DFT results

With GGA-PBE, we obtain for a (112̄0) slab of ZrTiN₂ (R3̄m) (9.4 Å thick layer) a ⟨dNN⟩ of 2.101 angstrom, a slab thickness between the outermost nuclei of 7.724 angstrom and a separation of the closest pair of atoms of 1.988 angstrom.

With r²SCAN, we obtain for a (110) slab of BaSrSi₄ (C222₁) (20.0 Å thick layer) a ⟨dNN⟩ of 2.667 angstrom, a slab thickness between the outermost nuclei of 18.50 angstrom and a separation of the closest pair of atoms of 2.278 angstrom.

With GGA-PBE, we obtain for a (112̄0) slab of NaAuTe (P6₃/mmc) (9.4 Å thick layer) a ⟨dNN⟩ of 2.781 angstrom, a slab thickness between the outermost nuclei of 7.915 angstrom and a separation of the closest pair of atoms of 2.619 angstrom.

With GGA-PBEsol, we obtain for a (112̄0) slab of Gd₂O₂Se (P3̄m1) (3.9 Å thick layer) a ⟨dNN⟩ of 2.275 angstrom, a slab thickness between the outermost nuclei of 2.309 angstrom and a separation of the closest pair of atoms of 2.114 angstrom.

Calculations on a (100) slab of HfW (Cmmm) (8.3 Å thick layer) with GGA-PBE yield a ⟨dNN⟩ of 2.743 angstrom, a slab thickness between the outermost nuclei of 6.680 angstrom and a separation of the closest pair of atoms of 2.665 angstrom.

With r²SCAN, we obtain for the (110) surface of SrCu2Sb2 (P4/nmm) (9.0 Å film) a ⟨dNN⟩ of 2.724 angstrom, a slab thickness between the outermost nuclei of 7.308 angstrom and a separation of the closest pair of atoms of 2.549 angstrom.

Calculations on a film, in (111) orientation, of Ag (approximately 9 Å thick, with Cu on the outermost Ag sites) with GGA-PBEsol yield a ⟨dNN⟩ of 2.643 angstrom, a separation of the outermost nuclei along the surface normal of 6.451 angstrom and a minimum distance d_min from a substitution site to any atom in the rest of the slab of 2.643 angstrom.

With GGA-PBEsol, we obtain for a (001) slab of tetragonal LaC₂ (9.8 Å thick layer) a ⟨dNN⟩ of 1.707 angstrom, a slab thickness between the outermost nuclei of 7.776 angstrom and a separation of the closest pair of atoms of 1.287 angstrom.

Calculations on the (11-20) surface of Hf2CN (R-3m) (4.8 Å film) with GGA-PBEsol yield a ⟨dNN⟩ of 2.213 angstrom, a slab thickness between the outermost nuclei of 3.295 angstrom and a separation of the closest pair of atoms of 2.195 angstrom.

Calculations on the (010) surface of Mg4Se3Te (Cm) (8.6 Å film) with GGA-PBEsol yield a ⟨dNN⟩ of 2.548 angstrom, a slab thickness between the outermost nuclei of 7.422 angstrom and a separation of the closest pair of atoms of 2.488 angstrom.

With GGA-PBEsol, we obtain for a (100) slab of SrSnP (P4/nmm) (8.6 Å thick layer) a ⟨dNN⟩ of 2.623 angstrom, a slab thickness between the outermost nuclei of 6.435 angstrom and a separation of the closest pair of atoms of 2.396 angstrom.

Calculations on the (111) surface of delta′-LiAl3 (Pm-3m) (4.6 Å film) with GGA-PBEsol yield a ⟨dNN⟩ of 2.813 angstrom, a slab thickness between the outermost nuclei of 3.024 angstrom and a separation of the closest pair of atoms of 2.799 angstrom.